compound  space group  system  functional  result
AlAsIn5P3Sb2  Pm  -  r2SCAN meta-GGA  ρ 4.961 g cm⁻³; avg. NN distance rNN 2.554 Å; lattice parameter a 7.463 Å; length of lattice vector b 4.310 Å; c-axis lattice parameter 10.54 Å; interaxial angle β in the conventional cell 90.00 degrees
Cs2ZrO3  Cmcm  neutral Zr vacancy, 36-atom cell  r2SCAN meta-GGA  net magnetic moment of the simulation cell (spin only) 4 μ_B; maximum spin magnetic moment on a single atom 0.610 μ_B